{"compound": "SrZnRhSn2", "space_group": "P4/nmm", "method": "r²SCAN", "energy of formation [eV per atom]": -0.56}
{"compound": "monoclinic Zr2TaSe2S3Te", "space_group": "Cm, monoclinic", "method": "rVV10", "energy of formation [eV per atom]": -1.21}
{"compound": "PrAlH6", "space_group": "R-3m", "method": "r²SCAN", "remark": "doubtful: it includes the strain energy of another functional's geometry", "energy of formation [eV per atom]": -0.43}
{"compound": "tetragonal FeCo2Pt intermetallic", "space_group": "P4mm, tetragonal", "method": "PET-OMat-S (machine-learned potential)", "energy of formation [eV per atom]": -0.06}
{"compound": "tetragonal Sr5SSe4", "space_group": "I4/mmm, tetragonal", "method": "r²SCAN", "energy of formation [eV per atom]": -2.40}
{"compound": "rhombohedral PbBi2Po4", "space_group": "R-3m, rhombohedral", "method": "SCAN+rVV10", "remark": "doubtful: it includes the strain energy of another functional's geometry", "energy of formation [eV per atom]": -0.09}
{"compound": "orthorhombic AgCNS", "space_group": "Pnnm, orthorhombic", "method": "PET-MAD-S 1.6 (machine-learned potential)", "energy of formation [eV per atom]": 0.17, "expt.": "AgCNS (thiocyanate, C2/c): formation enthalpy = 21 kcal/mol (298 K)"}
{"compound": "orthorhombic Sc8MnFeCu6 intermetallic", "space_group": "Fmmm, orthorhombic", "method": "N12", "remark": "doubtful: it includes the strain energy of another functional's geometry", "energy of formation [eV per atom]": -0.10}
{"compound": "SnGe4S3Te2", "space_group": "R3m", "method": "GGA-PBEsol", "energy of formation [eV per atom]": -0.21}
{"compound": "SrCaScAg4Ge3", "space_group": "I212121", "method": "r²SCAN", "energy of formation [eV per atom]": -0.34}
{"compound": "monoclinic Hf5TiMo2C4N4", "space_group": "C2, monoclinic", "method": "PET-OMAD-S (machine-learned potential)", "energy of formation [eV per atom]": -1.18}
{"compound": "rhombohedral BaSr2CaZr2Ti2O12", "space_group": "R3m, rhombohedral", "method": "r²SCAN", "energy of formation [eV per atom]": -3.51}
{"compound": "monoclinic In2Cu2Hf2SeS5", "space_group": "Pm, monoclinic", "method": "GGA-PBEsol", "energy of formation [eV per atom]": -0.94}
{"compound": "hexagonal Ba2SrAg6 intermetallic", "space_group": "P6/mmm, hexagonal", "method": "SCAN", "remark": "doubtful: it includes the strain energy of another functional's geometry", "energy of formation [eV per atom]": -0.30}
{"compound": "tetragonal ScPt2Zn intermetallic", "space_group": "I-4m2, tetragonal", "method": "r²SCAN", "energy of formation [eV per atom]": -0.99}
{"compound": "Zr3NiSi3", "space_group": "C2/m", "method": "MACE-MPA-0 (machine-learned potential)", "energy of formation [eV per atom]": -0.94}
{"compound": "orthorhombic zirconium platinum silicide (Zr2Pt3Si4)", "space_group": "Cmce, orthorhombic", "method": "DFT-LDA", "remark": "doubtful: it includes the strain energy of another functional's geometry", "energy of formation [eV per atom]": -0.95}
{"compound": "monoclinic HfZrTiNi4P4", "space_group": "Pm, monoclinic", "method": "HSE", "remark": "doubtful: it includes the strain energy of another functional's geometry", "energy of formation [eV per atom]": -1.08}
{"compound": "monoclinic zirconium molybdenum nitride (Zr2MoN3)", "space_group": "C2/m, monoclinic", "method": "GGA-PBEsol", "energy of formation [eV per atom]": -1.42}
{"compound": "triclinic Ga7N3Sb2As2", "space_group": "P1, triclinic", "method": "HSE", "energy of formation [eV per atom]": -0.16}
{"compound": "RbYIn2I6", "space_group": "R3", "method": "GGA-PBEsol", "energy of formation [eV per atom]": -1.21}
{"compound": "orthorhombic Sn3Ge5C2", "space_group": "Imm2, orthorhombic", "method": "HSE", "remark": "doubtful: it includes the strain energy of another functional's geometry", "energy of formation [eV per atom]": 0.61}
{"compound": "hexagonal manganese aluminum silicide (Mn3Al9Si)", "space_group": "P63/mmc, hexagonal", "method": "r²SCAN", "energy of formation [eV per atom]": -0.25}
{"compound": "hexagonal VSn2 intermetallic", "space_group": "P6222, hexagonal", "method": "r²SCAN+rVV10", "energy of formation [eV per atom]": 0.11}